When the reaction Al-O + NH3 → Al-NH2 + H-O of one molecule with one Al-O bond in amorphous Al3O3N (at one 1.98 Å bond picked as typical, with the attacked Al bonded to 3 O and 2 N, and the leaving O to 3 Al at angles of 88° and 123° to the bond, with the molecule beside it, before it reacts) is calculated with r2SCAN+rVV10 (remark: a learned potential made the glass; other bonds change too), the attacked-Al Bader charge is 2.46 e, the partial charge (Bader) on the leaving O is -1.64 e, the Bader charge q of the N from the incoming molecule is -1.63 e and the Bader effective charge of the H atom that undergoes transfer is 0.56 e.